| Formula | System | Theory | Remark | Result |
|---|---|---|---|---|
| m-hafnium dioxide | complex formed by the hydrogen interstitial and the oxygen vacancy | r2SCAN | the atom fills the vacancy | metastable trap level Et − Ev (2+/+) 0.15 eV; metastable trap level Et − Ev (+/0) 4.45 eV; metastable trap level Et − Ev (0/−) 4.28 eV |
| gallium(III) nitride | complex formed by zinc substituting for gallium and fluorine substituting for nitrogen | HSE06 | - | metastable trap level Et − Ev (0/−) 2.90 eV; metastable trap depth Ec − Et (0/−) 0.29 eV |